crystal  symmetry  method  density of electronic states g(E) within roughly 0.4 eV on either side of the Fermi level [states/eV per atom]  largest atomic spin magnetic moment [μB]  highest atom-resolved orbital moment m<sub>L</sub> in absolute value [μB]
TaCo<sub>6</sub>Ti<sub>5</sub>  Cmmm  PBEsol+SOC  1.221  0.715  0.041